DFT results

| Compound | Space group | Case | Theory | Remark | Surface energy [J/m2] |
|---|---|---|---|---|---|
| LaCu3Ge2 | P63/mmc | (10-10) surface, 7.1 Å film | DFT-PBEsol | - | 1.47 |
| OsBiSe | P21/c | (010) surface, 16.0 Å film | DFT-r2SCAN | - | 0.98 |
| beta-RbSiH<sub>3</sub>(110) slab | - | 14.0 Å film | DFT-PBEsol | - | 0.16 |
| YCo<sub>2</sub>Si<sub>2</sub>(100) slab | I4/mmm, No. 139 | 3.8 Å film | PET-OMAD-S (machine-learned potential) | - | 2.15 |
| GaAl4As5 | I-4m2 | (100) surface, 4.0 Å film | DFT (LDA) | doubtful: it includes the strain energy of another functional's geometry | 0.74 |
| V5Mo | C2/m | (010) surface, 8.5 Å film | r2SCAN+rVV10 | - | 2.98 |
| Co<sub>4</sub>Ni<sub>3</sub>(100) slab | Immm, No. 71 | 4.9 Å film | r2SCAN+rVV10 | doubtful: it includes the strain energy of another functional's geometry | 2.86 |
| Fe<sub>2</sub>PtPd(110) slab | P4/mmm, No. 123 | 7.6 Å film | DFT-PBEsol | - | 2.39 |
| ZrMn<sub>2</sub>P<sub>2</sub>(100) slab | I4/mmm, No. 139 | 3.8 Å film | PBEsol+SOC | - | 2.54 |
| Fe<sub>2</sub>CoPdNi<sub>2</sub>(100) slab | C2/m, No. 12 | 15.1 Å film | DFT-PBEsol | - | 2.36 |
| CaGeO3 | C2/c | (001) surface, 8.0 Å film | DFT-r2SCAN | - | 1.09 |
| Zr<sub>2</sub>Sn(100) slab | P4/nmm, No. 129 | 6.1 Å film | DFT-r2SCAN | - | 1.79 |
| UAu<sub>2</sub>(10-10) slab | P6/mmm, No. 191 | 4.1 Å film | GAM | not the ground state; doubtful: it includes the strain energy of another functional's geometry | 0.71 |
| Ag<sub>2</sub>CuAl<sub>2</sub>(0001) slab | R-3m, No. 166 | 10.7 Å film | MACE-MPA-0 (machine-learned potential) | - | 0.76 |
| NbV<sub>2</sub>Ga<sub>2</sub>(001) slab | C2/m, No. 12 | 4.8 Å film | vdW-DF-C09 | doubtful: it includes the strain energy of another functional's geometry | 2.81 |
| Rh2CuAl8 | C2/m | (010) surface, 20.4 Å film | OFR2 | doubtful: it includes the strain energy of another functional's geometry | 1.14 |
| LaBiO<sub>2</sub>Se(010) slab | P2<sub>1</sub>/m, No. 11 | 4.1 Å film | DFT-HSE06 | - | 0.47 |
| V5MnRu4 | P4/mmm | (101) surface, 11.5 Å film | DFT-r2SCAN | - | 2.98 |
| Mn<sub>4</sub>RhCo<sub>3</sub>(100) slab | I4/mmm, No. 139 | 8.1 Å film | DFT-PBEsol | - | 2.61 |
| Ti<sub>2</sub>WAl(110) slab | P4/mmm, No. 123 | 6.8 Å film | DFT-r2SCAN | - | 2.43 |
| Mn<sub>2</sub>Co<sub>2</sub>SiGe(11-20) slab | P-6m2, No. 187 | 7.9 Å film | DFT-PBEsol | - | 2.15 |
| U2Cu4As5 | I4/mmm | (101) surface, 11.7 Å film | DFT (LDA) | doubtful: it includes the strain energy of another functional's geometry | 1.34 |
| ZrTi<sub>2</sub>Nb<sub>6</sub>(100) slab | C2/m, No. 12 | 9.6 Å film | DFT-HSE06 | doubtful: it includes the strain energy of another functional's geometry | 2.51 |
| In<sub>2</sub>Te(100) slab | Cmcm, No. 63 | 6.5 Å film | MACE-MPA-0 (machine-learned potential) | - | 0.24 |